DFT results

Calculations on Ta2NbVS10 (Pm) with B1WC (remark: doubtful: it includes the strain energy of another functional's geometry) yield a mixing enthalpy with respect to Pm Nb3VS10 and Pm Ta3VS10 of -0.817 meV per atom.